{"formula": "electron-impact dissociative attachment of RuHF₂ gas forming RuF₂ and H⁻", "xc": "CCSD(T)//ωB97X-D3(BJ)", "remark": "not checked against measurements", "thermochemical threshold at 0 K [eV]": 1.59}
{"formula": "electron-attachment-induced OH loss from gas-phase GaO(OH) giving GaO⁻", "xc": "r²SCAN-D4//ωB97X-D3(BJ)", "remark": "not checked against measurements", "thermochemical threshold at 0 K [eV]": 1.21}
{"formula": "gas-phase dissociative electron attachment e⁻ + AlMe(SiH3) → Al(SiH3) + CH3⁻", "xc": "PBE0-D3(BJ)//ωB97X-D3(BJ)", "remark": "not checked against measurements", "thermochemical threshold at 0 K [eV]": 2.25}
{"formula": "electron-impact dissociative attachment of SiFCl₂ gas forming SiFCl and Cl⁻", "xc": "r²SCAN-D4//ωB97X-D3(BJ)", "remark": "not checked against measurements", "thermochemical threshold at 0 K [eV]": -0.49}